First-principles data

crystal & system & theory & remark & result \\
\hline
polar orthorhombic (Pca21) Hf0.5Zr0.5O2 with La on 18.8% of the cation sites and compensating vacancies on 4.69% of the O sites & stress-free, one quasi-random Hf13Zr13La6O61 cell & r2SCAN+rVV10 & the polar phase is strongly distorted & volume per cation 35.39 Å³; average polar distortion amplitude per anion, measured from the fluorite positions 0.232 Å \\
gas-phase reaction HfCpH3 → HfCpH2 + H & - & a collision-limit estimate on r2SCAN-D4//PBE0-D3(BJ) & not checked against measurements & upper bound on log10(k∞/s⁻¹) at 200 °C -17.5; upper bound on log10(k∞/s⁻¹) at 300 °C -11.3; upper bound on log10(k∞/s⁻¹) at 400 °C -6.9 \\